Simulation summary

Crystal & Space group & Case & Functional & Remark & Result & observed \\
\hline
SiO$_2$ & Pna2$_1$ & (010) face, 10.6 Å thick film & r²SCAN & doubtful: it includes the strain energy of another functional's geometry & γ$_{surf}$ 2.14 J m⁻² & SiO2 (amorphous): mean surface energy = 0.26 J/m² (296 K, total surface energy, anhydrous, heat of solution) \\
NbHf$_3$N$_4$ & Pm$\bar{3}$m & neutral N vacancy defect (Vac$_\text{N}$) (next to 6 Hf), cell size N$_{atoms}$ = 32 & RPBE & - & density of states within about 0.4 eV of the Fermi energy 0.381 states/eV per atom & - \\
Sn$_2$ZrHfSi$_4$O$_{16}$ & P$\bar{4}$m2 & - & PBE & - & ΔH$_f$ -2.62 eV per atom & - \\
MoW$_2$GeSi$_5$ & Cm & (010) face, 6.9 Å thick film & PBE & - & γ$_{surf}$ 2.12 J m⁻² & - \\
monoclinic Li$_2$SO$_4$ & - & (100) face, 8.1 Å thick film & HSE06@PBE & - & CBM depth below vacuum 0.90 eV & - \\
AlGaIn2O6 & #187 & Zn-for-Ga substitution (Zn_Ga), 1 in 4 & PBEsol & - & cell spin magnetic moment 0.963 μ_B; maximum spin magnetic moment on a single atom 0.136 μ_B & - \\
AlGaBiInSb$_4$ & I$\bar{4}$ & (100) face, 6.4 Å thick film & HSE03 & - & CBM depth below vacuum 4.05 eV & - \\
zinc-blende CdS & F$\bar{4}$3m & (110) face, 6.2 Å thick film & PBEsol & - & γ$_{surf}$ 0.46 J m⁻² & - \\